Zr2PdIn (space group P4/mmm) by r²SCAN => real dielectric function ε_1(633 nm) -1.3, ε_2 at 633 nm 16
NiAuBi3 (space group #11) by r²SCAN+rVV10 => real dielectric function ε_1(633 nm) -5.6, ε_2 at 633 nm 28
AgSeS (space group #10) by r²SCAN => real dielectric function ε_1(633 nm) 0.16, ε_2 at 633 nm 1.6
La2AgZn2 (space group #12) by r²SCAN => real dielectric function ε_1(633 nm) -10, ε_2 at 633 nm 17